Within GGA-PBEsol, the (010) surface of BaPtBi3 [Pmn21] (19.6 Å film) is found to have a density of states within about 0.2 eV of the Fermi energy of 0.427 states/eV per atom.

Within r2SCAN+SOC, SrHfP2 [R3m] is found to have a density of states within about 0.2 eV of the Fermi energy of 0.114 states/eV per atom.

Within GGA-PBEsol, the (11-20) surface of HfAuAl [P-6m2] (6.6 Å film) is found to have a density of states within about 0.2 eV of the Fermi energy of 0.817 states/eV per atom.

A 2D sheet of Ta2Mo3S5Se5 [Cm] (1 monolayer) was studied in HISS, where its density of states within about 0.2 eV of the Fermi energy equals 0.265 states/eV per atom.